First-principles data

Calculations on O_i in a TiN(001)/a-Ta2O5/TiN(001) stack with 5.2 extra O atoms/nm² (8.7 Å from the electrode's outer plane at interface 1, in the amorphous Ta2O5, 8.6×10¹³ per cm²) with DFT-r2SCAN (remark: one site in one model; includes a wider rearrangement of the stack; a lone defect's would differ; only one void was searched; not checked against measurements) yield an E_form (EF = electrode Fermi level, μ referenced to molecular O2) of -2.85 eV.
With r2SCAN+rVV10 on rev-vdW-DF2 geometries, we obtain for an ordered monolayer of the silanetriol C6H7F9O3Si (O-H* + R-Si(OH)3 → O-Si(OH)2R* + H2O, R = 1H,1H,2H,2H-perfluorohexyl) on hydroxylated (0001) surface of α-Al2O3 with a bridging OH coverage of 15.3 per nm² (2.56 molecules per nm², 1 per cell) (remark: not checked against measurements; the silanes aren't cross-linked) a per-molecule reaction energy ΔEr (from the uncoated surface and gaseous reactant, ΔEr < 0 favorable) of -0.87 eV.